rev-vdW-DF2 predicts that Cu(acac)2 adsorbed on Al-terminated θ-CuAl2(001) precovered with 5.5 CH3 per nm² (1.83 nm² cell, acac: acetylacetonate) (remark: this method missed its lab check on clean surfaces; a bond is so stretched that an adsorbate may be little more than its pieces; the layer rearranges into a higher form than its reference, and a lower one may exist; an adsorbed state may be short-lived; the surface itself rearranges; it may split as it lands; the clean surface was searched harder than the layer) has a shift in adsorption energy vs. the clean surface (positive if weaker) of 1.20 eV. r2SCAN+rVV10 predicts that a surface Al atom (bonded to 3 O, and to Cl of the adsorbate; 0.4 Å above the adsorbate-free surface's top heavy atom; one of 2 alike) beside intact adsorbed AlMeCl2 on bare, unpassivated (0001) surface of the α polymorph of Al2O3 (0.73 nm⁻² coverage) has a minimum Al–O bond length of 1.71 angstrom, a max. Al-O bond distance of 1.80 angstrom and a surface–adsorbate Al–Cl bond length of 2.26 angstrom. rev-vdW-DF2 predicts that atomic H adsorbed on Si-terminated Mo3Si(110) precovered with 11.1 C per nm² (1.35 nm² cell) (remark: the surface itself rearranges; the layer rearranges into a lower form than its reference; may include a further rebuilding of the surface) has an adsorbate net charge from Bader charge analysis of -0.63 e, a ΔΦ_ads of 0.07 eV and a largest harmonic frequency of the adsorbed species of 2051 cm⁻¹. HSE06 + a hydrogenic model with r2SCAN's band mass gives the point defect Ga_Mg in cubic ordered Mg0.25Zn0.75Se [P-43m, No. 215] (ordered alloy) (remark: the host's gap may be too narrow; this method missed its lab check) a (0/+1) thermodynamic transition level above the valence band edge of 2.61 eV and a (0/+1) thermodynamic transition level below the conduction band edge of 0.03 eV. r²SCAN predicts that an H atom (of a hydroxyl; nearest O at 0.972 and 2.23 Å; its O has Zn at 1.97 Å (which has 4 O), Zn at 2.13 Å (5 O), In at 2.41 Å (6 O)) at interstitial H (charge -1; as a hydroxyl; nearest metals Zn at 2.5 Å, Zn at 2.5 Å, In at 2.7 Å, In at 2.9 Å and Zn at 3.0 Å) in amorphous In-Zn mixed oxide with a molar In-to-Zn ratio of 1:2 (remark: such values missed their lab check, which had only other elements; a learned potential made the glass; it may ionize in a larger cell; metals trap two of the electrons, and in HSE06 such forms are almost never as stable as charge +1; includes a lasting rearrangement of the glass) has a ²H QCC (C_Q) of 0.281 MHz and a quadrupolar asymmetry parameter ηQ of 0.03. rev-vdW-DF2 gives Al–CH3CH(CH2)CH3 bond cleavage in Al(CH3CH(CH2)CH3)(Cp)* to give Al(Cp)* and CH3CH(CH2)CH3* on the Al/Ru-terminated (110) surface of RuAl (remark: this method puts whole depositions too far uphill; an adsorbate's ring lies on the surface, and has nearly left its metal) a ΔEr (each adsorbed species calculated separately) of 0.05 eV. HSE06 on r2SCAN geometries gives an O atom (bonded to 2 In and 4 Zn at 2.13 to 2.35 Å) in amorphous InGaZnO_x (In/Ga/Zn molar ratio 5/1/6) (quenched structure 7, no defects) (remark: such values missed their lab check; a learned potential made the glass) a ¹⁷O quadrupolar coupling constant C_Q of 2.19 MHz. HSE predicts that the point defect Re_In in monoclinic ordered In0.125Al0.875N [Cm, No. 8] (ordered alloy) (remark: spin-orbit coupling matters here, and is left out; less sure for a partly filled d or f shell; a charge may not be stable; the host's gap may be too narrow) has a (+3/+4) thermodynamic transition level above the valence band edge of 0.13 eV and a (+3/+4) thermodynamic transition level below the conduction band edge of 4.41 eV. harmonic transition-state theory on RPBE//rev-vdW-DF2 predicts that SiH2Cl2* → SiHCl2* + H* over RuSi(110) in the CsCl structure type, Ru/Si-terminated, carrying 3.1 PF3/nm² (in-plane cell area 0.97 nm²) (remark: it may split as it lands) has a log10(k1/s⁻¹), forward step, T = 200 °C of 11.0, a log10(k1/s⁻¹), forward step, T = 300 °C of 11.4 and a log10(k1/s⁻¹), forward step, T = 400 °C of 11.7. GGA-PBEsol predicts that the [3-31]-oriented step edge on the (110) face of WSi2 (C11b-type, bulk-terminated one-layer-high step, vicinal (5 4 -3), terrace width 10.2 Å, mean over 6-fold-coordinated Si (cutoff 3.13 Å)) has a displacement Δz from the ideal bulk site along the outward normal of the vicinal surface of -0.03 angstrom and an average bond length change relative to bulk of -0.5 %. ωB97M-V//r2SCAN+rVV10 gives W(CO)6 on GaN(0001) with the top Ga atoms 75% OH- and 25% H2O-covered (undissociated, 0.95 molecules/nm²) (remark: not checked against measurements; the slab has an unscreened polarization field; the surface is metastable, as it has a lower form) an adsorption energy (negative if bound) of -0.44 eV. ωB97M-V//ωB97X-D3(BJ) gives the post-reaction complex of the ligand exchange BCl2CH3 + Al(CH3)3 → BCl(CH3)2 + Al(CH3)2Cl in the gas phase (multiplicity: singlet) (remark: not checked against measurements) a 298 K enthalpy referenced to the isolated reactants of -151.7 kJ/mol. r2SCAN+rVV10 predicts that the etch step (*Si)3SiCl + H(g) → (*Si)2SiHCl + *Si• (H• breaking the Si-Si back bond) on Si(111), with one Cl on each top Si atom (1.15 nm² cell) (remark: the saddle may be that of another motion) has an interatomic Si-H distance in the activated complex (bond made by the reaction) of 3.27 angstrom, a r‡(Si-Si), bond cleaved in the reaction of 2.34 angstrom and a lower bound on the imaginary frequency of the transition state of 352 cm⁻¹. DD-r2SCAN predicts that a V_Ga-Zr_Ga pair in monoclinic Ga2O3 (Ga sites: CN = 4 to O, d_avg = 1.84 Å, and CN = 4 to O, d_avg = 1.84 Å, M = 2 μB (q = 0), 1 μB (q = -1)) (remark: it has rearranged away from the named sites; one charge is never the lowest (negative U); the host also self-traps holes; such values missed their lab check) has a spectral width of the emission at T = 0 K (h⁺ capture, initial q = -1) of 0.58 eV. HSE gives vanadium (V, which isn't a vacancy) on Zr's site in monoclinic ZrO2 [P21/c] (charge +2, spin 1/2, about C1 symmetry, nucleus: O with 1 V at 1.71 Å and 2 Zr at 2.28 to 2.45 Å, 2.6 Å from the atom with the most spin) (remark: a lower, rearranged state exists) an a_iso(¹⁷O) of -4.73 MHz, an electron–nuclear dipolar coupling constant T for ¹⁷O (A∥ = A_iso + 2T) of -4.26 MHz, a ¹⁷O quadrupolar coupling constant CQ of -1.82 MHz, an electric field gradient asymmetry parameter of 0.48, a net unpaired spin inside the atomic Voronoi polyhedron of 0.023 electrons and a s-projected spin magnetization within the atom's PAW sphere of 0.001 electrons. r²SCAN gives the point defect Ba_Cd in hawleyite (CdS) a number of unpaired spins in charge state +1 of 1 and a number of unpaired spins in charge state 0 of 0.0.